DFT results

With HSE06+D3(BJ), we obtain for near-interface V_O, amorphous HfO2 on 1L WS2 (1.6 Å into the amorphous HfO2 from interface 2, at a site bonded to 3 Hf) (remark: one site in one model; one charge is only metastable; the defect moves or rebonds away from this site; not converged with the cell's size; a lower structure may be missing; this method missed its lab check) a thermodynamic charge transition level ε(+2/0) relative to the valence band maximum of monolayer WS2 of 3.22 eV, an adiabatic (+2/0) trap level below the monolayer WS2 conduction band of -1.16 eV, an E(+2/0) − EV, with EV of amorphous HfO2 of 4.56 eV and a thermodynamic transition level (+2/0), energy below the conduction band minimum of amorphous HfO2 of 0.99 eV.